Computed values

Tl3SbCl6 [P21/c] by r2SCAN+rVV10 -> electrons per atom (filled shells, Tl 6s) 1.9, band centre from the valence band top (filled shells, Tl 6s) -3.91 eV, electrons per atom (filled shells, Tl 6p) 0.8, electrons per atom (filled shells, Sb 5s) 2.0, band centre from the valence band top (filled shells, Sb 5s) -7.57 eV, electrons per atom (filled shells, Sb 5p) 1.9
Ba7CuFe6F34 (barium copper iron fluoride) [C2/m] by r2SCAN+U -> magnetisation 0.14 T
Na4AcO4 (sodium actinium oxide) [C2/m] by DFT-HSE06 -> calculated least direct gap 0.78 eV
D019 Co3Pt by DFT-r2SCAN -> sizes of spin moments (with spin-orbit coupling, Co) 2.04 μB, sizes of spin moments (with spin-orbit coupling, Pt) 0.36 μB, net spin moment (with spin-orbit coupling) 6.05 μB per formula unit
C13H15NO5S [P-1] by r2SCAN+rVV10 -> electron density of states mass 3.6 m_e, effective density of conduction states at 300 K 1.7e+20 per cm³, distance to the next conduction band 0.03 eV, hole mass 5.9 m_e, hole density of states mass 5.9 m_e, effective density of valence states at 300 K 3.6e+20 per cm³
Rb3CaMg2F9 (rubidium calcium magnesium fluoride) [P-3m1] by DFT-r2SCAN -> formation energy -3.6 eV/atom
Ca2PtSi2 (calcium platinum silicide) [P4/mbm] by DFT-r2SCAN -> reflectance (450 nm) 43 %, reflectance (550 nm) 40 %, reflectance (633 nm) 40 %, reflectance (650 nm) 39 %
Nb2OsPtSn2 [I-42d] by DFT-r2SCAN -> volume 20 Å³/atom